Calculated properties

Q: What does r2SCAN+rVV10 give for Cs2ThSnTe4 [P2/m]?
A: The thorium electric field gradient (Vzz) is -13.9 ×10²¹ V/m², the thorium electric field gradient (EFG) asymmetry parameter is 0.67, the unsigned quadrupole coupling constant (QCC) of Th is 1048 MHz, the highest nuclear quadrupole resonance frequency of thorium is 293 MHz, the tin electric field gradient (Vzz) is 3.54 ×10²¹ V/m² and the tin electric field gradient (EFG) asymmetry parameter is 0.03.

Task: estimate the r2SCAN shifted to the HSE06 gap result for Pb2GdTaO6 (lead gadolinium tantalum oxide) [C2/m, #12].
Answer: absorption threshold for vertical transitions at α = 1 μm⁻¹ 3.28 eV, theoretical absorption edge offset above Eg 0.31 eV, absorption threshold for vertical transitions at α = 10 μm⁻¹ 4.37 eV, α_direct at λ = 589 nm 0.00 per μm and theoretical maximum power conversion efficiency of a 0.5 μm thick solar cell from direct absorption 2.0 %

Q: What does r2SCAN meta-GGA give for Hf6CN5 [C2/m, #12]?
A: The nearest-neighbour bond length d(Hf–C) is 2.23 Å and the nearest-neighbour bond length d(Hf–N) is 2.26 Å.

Q: What does r2SCAN meta-GGA give for the Y-Ir-Zn compound Y8IrZn2 [C2/m, #12]?
A: The Fermi-level DOS including spin-orbit effects is 0.54 per eV per atom and the atomisation energy per atom including spin-orbit effects is 4.13 eV per atom.